Computed values

r²SCAN predicts that Al4As3Bi [P-43m, #215] has a lowest zone-center optical phonon frequency (negative if imaginary) of 74.75 cm-1.

PET-OMAD-S (machine-learned potential) predicts that Pb2CaAsBr2Cl [P4/mmm, #123] has a VRH shear modulus G of 15.02 GPa, a Young's modulus (Voigt–Reuss–Hill average) of 39.55 GPa, an elastic stiffness constant C11 of 78.27 GPa, an elastic stiffness constant C12 of 20.74 GPa, an elastic stiffness constant C13 of 10.30 GPa and an elastic stiffness constant C33 of 85.28 GPa.